{"formula": "BaPdCuSi", "sg": "R3m", "case": "(11-20) surface, 6.3 Å film", "xc": "PBEsol", "surface energy [J/m2]": 0.98}
{"formula": "Co2Mn3", "sg": "C2/m", "case": "(110) facet, 8.8 Å thin film", "xc": "r2SCAN", "remark": "doubtful: it includes the strain energy of another functional's geometry", "surface energy [J/m2]": 3.58}
{"formula": "ecandrewsite (TiZnO3)", "case": "(10-11) facet, 4.2 Å thin film", "xc": "rigid-ion Morse (force field)", "remark": "doubtful", "surface energy [J/m2]": 0.99}
{"formula": "Ag3SeF2", "sg": "Immm", "case": "(010) facet, 5.2 Å thin film", "xc": "HSE06", "remark": "doubtful: it includes the strain energy of another functional's geometry", "surface energy [J/m2]": 0.20}
{"formula": "AlPd2", "sg": "I4/mmm", "case": "(110) facet, 14.5 Å thin film", "xc": "PET-MAD-S 1.6 (machine-learned potential)", "surface energy [J/m2]": 1.54}
{"formula": "eta-Ni3Ti", "sg": "P63/mmc", "case": "(0001) facet, 18.5 Å thin film", "xc": "PBEsol", "surface energy [J/m2]": 2.43}
{"formula": "ScCsS2", "sg": "R3m", "case": "(11-20) facet, 5.7 Å thin film", "xc": "r²SCAN+rVV10+SOC", "surface energy [J/m2]": 0.66}
{"formula": "TcSrO3", "sg": "C2/m", "case": "(100) facet, 18.2 Å thin film", "xc": "LDA", "remark": "doubtful: it includes the strain energy of another functional's geometry", "surface energy [J/m2]": 0.63}
{"formula": "SnPdSe2", "sg": "R-3m", "case": "(11-20) facet, 7.9 Å thin film", "xc": "r²SCAN+SOC", "surface energy [J/m2]": 0.44}
{"formula": "Ni2Fe3Mn", "sg": "P4mm", "case": "(110) facet, 8.0 Å thin film", "xc": "HSE06", "remark": "doubtful: it includes the strain energy of another functional's geometry", "surface energy [J/m2]": 1.76}
{"formula": "ZnAlPS", "sg": "R3m", "case": "(11-20) surface, 5.7 Å film", "xc": "PBEsol", "surface energy [J/m2]": 0.80}
{"formula": "ZnRh2Y2", "sg": "C2/c", "case": "(100) facet, 4.8 Å thin film", "xc": "PET-OMat-S (machine-learned potential)", "surface energy [J/m2]": 1.12}
{"formula": "Cu2Co", "sg": "P2/m", "case": "(001) facet, 12.3 Å thin film", "xc": "HSEsol", "remark": "doubtful: it includes the strain energy of another functional's geometry", "surface energy [J/m2]": 1.94}
{"formula": "BiHfMg", "sg": "P4/nmm", "case": "(100) facet, 8.7 Å thin film", "xc": "LDA", "remark": "doubtful: it includes the strain energy of another functional's geometry", "surface energy [J/m2]": 1.22}
{"formula": "Ga3PdSc4", "sg": "P4/mmm", "case": "(110) facet, 11.7 Å thin film", "xc": "HSE12", "remark": "doubtful: it includes the strain energy of another functional's geometry", "surface energy [J/m2]": 1.30}
{"formula": "WTiN2", "sg": "P3m1", "case": "(11-20) facet, 4.6 Å thin film", "xc": "PBEsol", "surface energy [J/m2]": 1.56}
{"formula": "RbBaHgBi", "sg": "F-43m", "case": "(110) surface, 5.9 Å film", "xc": "MACE-MPA-0+D3(BJ) (machine-learned potential)", "surface energy [J/m2]": 0.35}
{"formula": "RuNb7", "sg": "I4/mmm", "case": "(100) facet, 11.4 Å thin film", "xc": "HSE12s", "remark": "doubtful: it includes the strain energy of another functional's geometry", "surface energy [J/m2]": 2.54}
{"formula": "HgTl2SiTe4", "sg": "I-42m", "case": "(001) facet, 17.5 Å thin film", "xc": "LDA", "remark": "doubtful: it includes the strain energy of another functional's geometry", "surface energy [J/m2]": 0.63}
{"formula": "HgCdSeTe", "sg": "Pmc21", "case": "(010) facet, 7.7 Å thin film", "xc": "LDA", "remark": "doubtful: it includes the strain energy of another functional's geometry", "surface energy [J/m2]": 0.29}
{"formula": "SnMoTi", "sg": "I4/mmm", "case": "(110) facet, 8.9 Å thin film", "xc": "r2SCAN", "surface energy [J/m2]": 1.63}
{"formula": "MgYAl", "sg": "P63/mmc", "case": "(10-10) surface, 4.4 Å film", "xc": "PBEsol", "surface energy [J/m2]": 1.45}
{"formula": "MoNiB2", "sg": "P21/m", "case": "(010) surface, 9.1 Å film", "xc": "r²SCAN+rVV10", "surface energy [J/m2]": 3.54}
{"formula": "B2NP", "sg": "Pmn21", "case": "(100) facet, 4.3 Å thin film", "xc": "r²SCAN+D3(BJ)-ATM", "surface energy [J/m2]": 0.95}
{"formula": "Ir3B2", "sg": "Fdd2", "case": "(010) facet, 9.0 Å thin film", "xc": "r2SCAN", "surface energy [J/m2]": 2.78}
{"formula": "SnGa3Pd", "sg": "P21/m", "case": "(010) facet, 3.9 Å thin film", "xc": "PET-MAD-S 1.6 (machine-learned potential)", "surface energy [J/m2]": 0.63}
{"formula": "Ta4In", "sg": "I4/m", "case": "(001) surface, 3.5 Å film", "xc": "WC", "remark": "doubtful: it includes the strain energy of another functional's geometry", "surface energy [J/m2]": 2.30}
{"formula": "Ti4FeNi", "sg": "Cmmm", "case": "(100) surface, 8.4 Å film", "xc": "EAM (force field)", "surface energy [J/m2]": 1.60}
{"formula": "Mn3Ba2As2O2", "sg": "I4/mmm", "case": "(100) facet, 3.9 Å thin film", "xc": "MACE-MPA-0 (machine-learned potential)", "remark": "not the ground state", "surface energy [J/m2]": 0.48}
{"formula": "InZnHf2", "sg": "P4/mmm", "case": "(110) facet, 6.4 Å thin film", "xc": "PBEsol", "surface energy [J/m2]": 1.65}
{"formula": "Ti5Sb3", "sg": "I4/mcm", "case": "(101) facet, 12.0 Å thin film", "xc": "HSE06", "remark": "doubtful: it includes the strain energy of another functional's geometry", "surface energy [J/m2]": 0.96}
{"formula": "NbW2Mo4", "sg": "I4mm", "case": "(100) surface, 7.9 Å film", "xc": "PET-OMat-S (machine-learned potential)", "surface energy [J/m2]": 3.37}